amorphous oxide of In and Zn in the atomic ratio 1:2, Zn atom (bonded to 4 O; 3.76 Å from the defect) at an O vacancy (charge +2; the missing O was bonded to 2 In and 2 Zn; nearest metals Zn at 2.2 Å, In at 2.5 Å, Zn at 2.6 Å, In at 2.6 Å and Zn at 3.3 Å) | r²SCAN (remark: not checked against measurements; a learned potential made the glass; without the cell's charged background, about 0.2 eV higher per unit of positive charge; with the core hole its sign may differ) | initial-state Zn 1s core-level binding energy shift relative to the Zn average in the defect-free film: 0.15 eV | defect-induced initial-state shift in the Zn 1s binding energy of the same atom: 0.14 eV
amorphous Ga-Zn oxide (Ga:Zn = 1:1), Zn atom (bonded to 4 O; 2.61 Å from the defect) at interstitial H (charge +1; as a hydroxyl; nearest metals Ga at 2.4 Å, Zn at 2.6 Å, Zn at 2.6 Å, Ga at 2.6 Å and Zn at 2.7 Å) | r²SCAN (remark: not checked against measurements; a learned potential made the glass; without the cell's charged background, about 0.2 eV higher per unit of positive charge; with the core hole its sign may differ) | initial-state Zn 1s core-level binding energy shift relative to the Zn average in the defect-free film: 0.16 eV | defect-induced initial-state shift in the Zn 1s binding energy of the same atom: 0.24 eV